Calculated properties

amorphous In-Zn oxide (In:Zn = 1:2), O atom (bonded to 2 In and 2 Zn; 3.29 Å from the defect) at an O vacancy holding two H (charge +2; as one H on metal and a hydroxyl; the missing O was bonded to 1 In and 3 Zn; nearest metals Zn at 1.9 Å, Zn at 2.0 Å, In at 2.2 Å, Zn at 2.2 Å and Zn at 2.8 Å) | r²SCAN (remark: not checked against measurements; a learned potential made the glass; without the cell's charged background, about 0.2 eV higher per unit of positive charge; with the core hole its sign may differ) | O 1s binding energy shift in the initial-state approximation, relative to the O mean in the pristine film 0.67 eV | O 1s BE shift (initial state only, same atom, defective minus pristine) 0.38 eV
amorphous In-Zn oxide (In:Zn = 1:1), O atom (bonded to 3 In and 1 Zn; 2.79 Å from the defect) at an O vacancy holding one H (charge +1; as H on metal; the missing O was bonded to 3 In; nearest metals In at 1.9 Å, In at 2.3 Å, In at 2.6 Å, Zn at 3.3 Å and Zn at 3.3 Å) | r²SCAN (remark: not checked against measurements; a learned potential made the glass; includes a lasting rearrangement of the glass; without the cell's charged background, about 0.2 eV higher per unit of positive charge; with the core hole its sign may differ) | O 1s binding energy shift in the initial-state approximation, relative to the O mean in the pristine film 0.11 eV | O 1s BE shift (initial state only, same atom, defective minus pristine) -0.03 eV